DFT results

crystal & case & theory & remark & a$_{iso}$(¹⁴N) [MHz] & ¹⁴N anisotropic hyperfine constant b (A∥ = a + 2b) [MHz] & e²Qq/h (¹⁴N) [MHz] & asymmetry parameter η & net spin within the atom's Voronoi cell [electrons] & s-orbital spin population in the atom's PAW sphere [electrons] \\
\hline
hexagonal gallium nitride & As–Li complex (As$_\text{N}$–Li$_\text{Ga}$), charge +1, spin 1/2, about C1 symmetry, nucleus: N with 3 Ga at 1.89 to 1.91 Å and 1 Li at 1.93 Å, 2.84 Å from the atom with the most spin & HSE & a lower, rearranged state exists & 15.8 & 4.84 & -1.43 & 0.23 & 0.095 & 0.006 \\